DFT results

CH3CH(CH3)OH(ads) → CH3C(CH3)OH(ads) + H(ads) on Ru(0001) at a CH2CHCH2 precoverage of 2.9 nm⁻² (1.02 nm² cell) was studied in optB88-vdW//rev-vdW-DF2 (remark: the same calculation in rev-vdW-DF2 missed its lab check on clean surfaces' barriers), where its intrinsic activation energy of the surface step, from the adsorbed reactant equals 1.06 eV.
the Co(CH2CCH2)(CO)* fragmentation step giving Co(CO)* + CH2CCH2* on an Co(0001) slab was studied in optB88-vdW//rev-vdW-DF2 (remark: the same calculation in rev-vdW-DF2 missed its lab check; the saddle has no imaginary mode on a rigid slab), where its intrinsic activation energy of the surface step, from the adsorbed reactant equals 0.63 eV.
the reaction Sc(Me-amd)Cp2* → Sc(CH3NC(CH3)NCH2)Cp2* + H* on Al/Sc-terminated Al3Sc(111) precovered with 2.0 (Cp) per nm² (2.03 nm² cell, Me-amd: N,N'-dimethylacetamidinate) was studied in rev-vdW-DF2 (remark: this method missed its lab check on clean surfaces' barriers), where its intrinsic activation energy of the surface step, from the adsorbed reactant equals 1.14 eV and its ΔEa,app (covered − clean), with gas-phase reference states equals 0.10 eV.
Within rev-vdW-DF2, the reaction Al(CH3)Cl* → Al(CH3)* + Cl* on Ni(111) (remark: this method missed its lab check; the saddle is mainly another motion than the bond's breaking) is found to have an intrinsic activation energy of the surface step, from the adsorbed reactant of 0.07 eV.
Within rev-vdW-DF2, the reaction Mo((CH3)3CN)2(N(CH3)2)2* → Mo((CH3)3CN)2(N(CH3)2)* + N(CH3)2* on Mo(110) precovered with 2.3 (CH3)3CN per nm² (1.75 nm² cell) (remark: this method missed its lab check on clean surfaces' barriers) is found to have an intrinsic activation energy of the surface step, from the adsorbed reactant of 0.50 eV, an apparent activation barrier, referenced to the gas-phase reactant of -1.28 eV and a ΔEa,app (covered − clean), with gas-phase reference states of 2.69 eV.
the reaction Rh(Me-amd)(CO)2* → Rh(Me-amd)(CO)* + CO* on Rh(111) precovered with 10.2 Si per nm² (1.57 nm² cell, Me-amd: N,N'-dimethylacetamidinate) was studied in r2SCAN+rVV10//rev-vdW-DF2 (remark: the same calculation in rev-vdW-DF2 missed its lab check on clean surfaces' barriers; the surface itself rearranges; the barrier may be too high, as the path starts above the reactants' lowest state; the slab's lower magnetic state isn't used), where its intrinsic activation energy of the surface step, from the adsorbed reactant equals 0.94 eV.
Within RPBE//rev-vdW-DF2, the reaction Al(dmap)* → Al* + dmap* on Al-terminated NiAl(100) (dmap: 1-dimethylamino-2-propoxide) (remark: DFT didn't follow the whole path) is found to have an intrinsic activation energy of the surface step, from the adsorbed reactant of 1.23 eV.
the reaction Ti(N(CH3)2)2* → Ti(CH3NCH2)(N(CH3)2)* + H* on Si/Ti-terminated Ti5Si3(0001) was studied in RPBE//rev-vdW-DF2 (remark: the program warned about an electronic state), where its intrinsic activation energy of the surface step, from the adsorbed reactant equals 0.07 eV.
Within RPBE//rev-vdW-DF2, CH3NCH2_ad → CH3NCH_ad + H_ad on the (010) facet of ScSi terminated by both Sc and Si (axis lengths c < a < b) is found to have an intrinsic activation energy of the surface step, from the adsorbed reactant of 0.80 eV and an apparent activation barrier, referenced to the gas-phase reactant of -0.27 eV.
Within optB88-vdW//rev-vdW-DF2, the reaction Ti(N(CH3)2)3(Cp)* → Ti(cyclo[CCHCHCHCH])(N(CH3)2)3* + H* on Si-terminated C54-TiSi2(111) precovered with 8.8 Si per nm² (1.82 nm² cell) (remark: the same calculation in rev-vdW-DF2 missed its lab check on clean surfaces' barriers; the search may have missed a lower arrangement of the layer; the barrier may be too low, as DFT didn't follow the whole path) is found to have an intrinsic activation energy of the surface step, from the adsorbed reactant of 1.18 eV and an apparent activation barrier, referenced to the gas-phase reactant of -0.41 eV.
the reaction Zr(CH3O)(MeCp)* → Zr(MeCp)* + CH3O* on Si-terminated ZrSi2(021) (axes c < a < b) was studied in rev-vdW-DF2 (remark: this method missed its lab check), where its intrinsic activation energy of the surface step, from the adsorbed reactant equals 0.69 eV.
Within rev-vdW-DF2, adsorbed P(CH3)3 splitting into adsorbed P(CH3)2 and CH3 on the η2-CuAl(001) slab (Al/Cu-terminated, axes b < c < a) (remark: this method missed its lab check) is found to have an intrinsic activation energy of the surface step, from the adsorbed reactant of 1.73 eV and an apparent activation barrier, referenced to the gas-phase reactant of 0.36 eV.
Within optB88-vdW//rev-vdW-DF2, SiHCl3(ads) → SiCl3(ads) + H(ads) on TaSi2(10-12) (Si termination, Br precoverage 7.9 nm⁻²) (1.53 nm² cell) (remark: the same calculation in rev-vdW-DF2 missed its lab check on clean surfaces' barriers; the surface itself rearranges; the layer has a lower arrangement that the search missed; the barrier may be too high, as the path starts above the reactants' lowest state; the layer rearranges into a higher form than its reference, and a lower one may exist; may include a further rebuilding of the surface) is found to have an intrinsic activation energy of the surface step, from the adsorbed reactant of 2.17 eV.
the dissociation of adsorbed SiF(CH3)3 into adsorbed Si(CH3)3 and F on Pt(111) was studied in optB88-vdW//rev-vdW-DF2 (remark: the same calculation in rev-vdW-DF2 missed its lab check), where its intrinsic activation energy of the surface step, from the adsorbed reactant equals 1.42 eV and its apparent activation barrier, referenced to the gas-phase reactant equals 0.83 eV.
the reaction SiFCH3* → SiCH3* + F* on Co/Si-terminated CoSi2(110) was studied in optB88-vdW//rev-vdW-DF2 (remark: the same calculation in rev-vdW-DF2 missed its lab check), where its intrinsic activation energy of the surface step, from the adsorbed reactant equals 0.65 eV.
the reaction Ni(EtCp)2* → Ni(cyclo[C(CHCH3)CHCHCHCH])(EtCp)* + H* on Ni/Si-terminated NiSi(010) (axes b < a < c) was studied in r2SCAN+rVV10//rev-vdW-DF2 (remark: the same calculation in rev-vdW-DF2 missed its lab check), where its intrinsic activation energy of the surface step, from the adsorbed reactant equals 0.80 eV and its apparent activation barrier, referenced to the gas-phase reactant equals -1.57 eV.